Simulation summary

Within r2SCAN+rVV10//rev-vdW-DF2, the dissociation of adsorbed BH₂Br into adsorbed BHBr and H on Mo(321) (remark: not checked against measurements) is found to have a reaction energy with each species adsorbed separately of 0.03 eV.